sodium bismuth copper oxide NaBiCu2O4 (P4/nmm) | r2SCAN+U | Bader volume averaged over Na sites 8.4 Å³ | Bader volume averaged over Bi sites 21.7 Å³ | Bader volume averaged over Cu sites 12.4 Å³ | Bader volume averaged over O sites 14.1 Å³
intermetallic CaCu2GaAl (P4/nmm) | r2SCAN | Bader volume averaged over Ca sites 13.9 Å³ | Bader volume averaged over Cu sites 21.5 Å³ | Bader volume averaged over Ga sites 18.7 Å³ | Bader volume averaged over Al sites 12.7 Å³
lithium silicide Li15Si4 (I-43d) | r2SCAN | Bader volume averaged over Li sites 4.0 Å³ | Bader volume averaged over Si sites 59.9 Å³
sodium magnesium hafnium selenide Na2MgHfSe4 (P2/m) | r2SCAN | Bader volume averaged over Na sites 9.4 Å³ | Bader volume averaged over Mg sites 6.1 Å³ | Bader volume averaged over Hf sites 13.3 Å³ | Bader volume averaged over Se sites 36.2 Å³
intermetallic Ti2MoNi9 (P4/mmm) | r2SCAN | Bader volume averaged over Ti sites 8.8 Å³ | Bader volume averaged over Mo sites 13.2 Å³ | Bader volume averaged over Ni sites 11.9 Å³
Zr4GeAs (P4/mcc) | r2SCAN | Bader volume averaged over Zr sites 18.8 Å³ | Bader volume averaged over Ge sites 22.2 Å³ | Bader volume averaged over As sites 22.0 Å³
neodymium rhenium silicide Nd2Re3Si5 (P4/mnc) | r2SCAN | Bader volume averaged over Nd sites 18.4 Å³ | Bader volume averaged over Re sites 19.7 Å³ | Bader volume averaged over Si sites 15.4 Å³
ZrNb3B4 (Pmm2) | r2SCAN | Bader volume averaged over Zr sites 12.7 Å³ | Bader volume averaged over Nb sites 13.7 Å³ | Bader volume averaged over B sites 10.3 Å³
Fr2RbCmCl6 (Fm-3m) | r2SCAN+rVV10 | Bader volume averaged over Fr sites 49.4 Å³ | Bader volume averaged over Rb sites 25.2 Å³ | ⟨V_Bader⟩(Cm) 18.6 Å³ | Bader volume averaged over Cl sites 38.0 Å³
Fe2ICl6 (C2/c) | r2SCAN+U+rVV10 | Bader volume averaged over Fe sites 11.2 Å³ | Bader volume averaged over I sites 45.1 Å³ | Bader volume averaged over Cl sites 33.2 Å³
Cu5GeP (P4/mmm) | r2SCAN | Bader volume averaged over Cu sites 11.8 Å³ | Bader volume averaged over Ge sites 15.9 Å³ | Bader volume averaged over P sites 15.4 Å³
intermetallic Fe4RuIr3 (I4/mmm) | r2SCAN | Bader volume averaged over Fe sites 9.3 Å³ | Bader volume averaged over Ru sites 15.4 Å³ | Bader volume averaged over Ir sites 17.8 Å³
Ga3O3N (P1) | r2SCAN | Bader volume averaged over Ga sites 9.1 Å³ | Bader volume averaged over O sites 15.0 Å³ | Bader volume averaged over N sites 17.8 Å³
calcium copper rhodium oxide Ca3CuRhO6 (C2/c) | r2SCAN | Bader volume averaged over Ca sites 11.5 Å³ | Bader volume averaged over Cu sites 11.0 Å³ | Bader volume averaged over Rh sites 10.3 Å³ | Bader volume averaged over O sites 12.9 Å³
Y5AsTe5 (C2/m) | r2SCAN+rVV10 | Bader volume averaged over Y sites 16.5 Å³ | Bader volume averaged over As sites 35.9 Å³ | Bader volume averaged over Te sites 42.9 Å³
strontium hafnium iridium oxide Sr4Hf3IrO12 (P-1) | r2SCAN | Bader volume averaged over Sr sites 16.1 Å³ | Bader volume averaged over Hf sites 9.7 Å³ | Bader volume averaged over Ir sites 12.1 Å³ | Bader volume averaged over O sites 13.4 Å³
sodium copper plutonium telluride Na2Cu2PuTe4 (C2/m) | r2SCAN+rVV10 | Bader volume averaged over Na sites 10.5 Å³ | Bader volume averaged over Cu sites 15.4 Å³ | Bader volume averaged over Pu sites 21.5 Å³ | Bader volume averaged over Te sites 41.9 Å³
rubidium magnesium zinc fluoride Rb2MgZnF6 (P4/mmm) | r2SCAN | Bader volume averaged over Rb sites 21.1 Å³ | Bader volume averaged over Mg sites 4.6 Å³ | Bader volume averaged over Zn sites 8.6 Å³ | Bader volume averaged over F sites 13.5 Å³
La2Pd2Sn (Immm) | r2SCAN | Bader volume averaged over La sites 22.8 Å³ | Bader volume averaged over Pd sites 23.6 Å³ | Bader volume averaged over Sn sites 29.6 Å³
intermetallic Ca8LaPt6 (R-3) | r2SCAN | Bader volume averaged over Ca sites 15.2 Å³ | Bader volume averaged over La sites 22.5 Å³ | Bader volume averaged over Pt sites 39.8 Å³
intermetallic NbV4Mo3 (Pmmm) | r2SCAN | Bader volume averaged over Nb sites 16.8 Å³ | Bader volume averaged over V sites 11.3 Å³ | Bader volume averaged over Mo sites 18.3 Å³
C3H7N3O4S (P2_1/c) | r2SCAN+rVV10 | Bader volume averaged over C sites 6.8 Å³ | Bader volume averaged over H sites 4.7 Å³ | Bader volume averaged over O sites 16.2 Å³ | Bader volume averaged over N sites 13.1 Å³ | Bader volume averaged over S sites 4.0 Å³
Ba2BiSbO6 (R-3) | r2SCAN | Bader volume averaged over Ba sites 23.3 Å³ | Bader volume averaged over Bi sites 16.3 Å³ | Bader volume averaged over Sb sites 9.0 Å³ | Bader volume averaged over O sites 14.2 Å³
intermetallic Pd3Pt2In2 (C2/m) | r2SCAN | Bader volume averaged over Pd sites 16.1 Å³ | Bader volume averaged over Pt sites 18.8 Å³ | Bader volume averaged over In sites 14.3 Å³
vanadium tungsten silicide V2WSi2 (P4/mbm) | r2SCAN | Bader volume averaged over V sites 9.9 Å³ | Bader volume averaged over W sites 17.6 Å³ | Bader volume averaged over Si sites 14.7 Å³
thallium strontium rhodium oxide TlSr3RhO6 (R-3c) | r2SCAN | Bader volume averaged over Tl sites 18.0 Å³ | Bader volume averaged over Sr sites 16.1 Å³ | Bader volume averaged over Rh sites 11.2 Å³ | Bader volume averaged over O sites 13.3 Å³
intermetallic Nb3Au2 (I4/mmm) | r2SCAN | Bader volume averaged over Nb sites 15.9 Å³ | Bader volume averaged over Au sites 20.0 Å³
yttrium titanium germanide Y2Ti3Ge4 (P2_1/c) | r2SCAN | Bader volume averaged over Y sites 15.5 Å³ | Bader volume averaged over Ti sites 12.1 Å³ | Bader volume averaged over Ge sites 25.4 Å³
TlAlP4O12 (C2/m) | r2SCAN | Bader volume averaged over Tl sites 29.4 Å³ | Bader volume averaged over Al sites 3.1 Å³ | Bader volume averaged over P sites 2.8 Å³ | Bader volume averaged over O sites 16.0 Å³
barium iridium germanide BaIrGe (P2_13) | r2SCAN | Bader volume averaged over Ba sites 27.0 Å³ | Bader volume averaged over Ir sites 28.8 Å³ | Bader volume averaged over Ge sites 21.4 Å³
intermetallic YCo2Al3 (Imma) | r2SCAN | Bader volume averaged over Y sites 15.6 Å³ | Bader volume averaged over Co sites 22.9 Å³ | Bader volume averaged over Al sites 11.3 Å³
TlAuVCl6 (P1) | r2SCAN+U+rVV10 | Bader volume averaged over Tl sites 29.2 Å³ | Bader volume averaged over Au sites 28.0 Å³ | Bader volume averaged over V sites 8.6 Å³ | Bader volume averaged over Cl sites 28.3 Å³